DFT results

## tetragonal Ga₄AgCu₁₅ (P4/mmm)
r2SCAN meta-GGA results
density ρ: 9.05 g/cm^3
signed distance to the hull of all other phases (positive above): 31 meV per atom
atomization energy per atom: 3.68 eV per atom
D(E_F): 0.31 per eV per atom

## tetragonal Ta₃Te₂ (I4/mmm), (001)-oriented surface
r2SCAN+rVV10 results
electron work function: 3.77 eV

## rhombohedral Pt₂Nd₃ (R3̄), (112̄0)-oriented surface
r2SCAN+rVV10 results
γ_surf: 1.14 J m⁻²

## Ti5As3 (Pnma), (100) surface
r2SCAN meta-GGA results
γ_surf: 1.52 J m⁻²

## (NH4)8Ge(TeBr6)3Br6 (Pm-3m)
HSE06+D3 results
magnetic moment per atom: 0.00 Bohr magnetons per atom

## tetragonal ZrLaSb (P4/nmm)
r2SCAN meta-GGA results
compression modulus: 73 GPa

## orthorhombic WSn₇O₁₆ (Immm), (101)-oriented surface
GGA-PBEsol results
γ_surf: 0.88 J m⁻²

## MgGeTeO6 (P42nm)
r2SCAN meta-GGA results
compression modulus: 198 GPa

## tetragonal Al₂Ba₄NaB₈O₁₈Br₃ (P4₂nm)
DD-r2SCANH with spin-orbit coupling results
E_g^dir − E_g (DD-r2SCANH): 0.00 eV

## cubic NiMg₇O₈ (Fm3̄m)
r2SCAN meta-GGA results
modulus of rigidity (G): 132 GPa
modulus of elasticity: 315 GPa

## tetragonal Sn₇Be₁₆CoGe₈As₃₂ (P4̄)
r2SCAN meta-GGA results
compression modulus: 72 GPa

## triclinic Ca₁₆N₈BrF₇ (P1̄)
HSE06 hybrid DFT results
calculated energy gap: 3.06 eV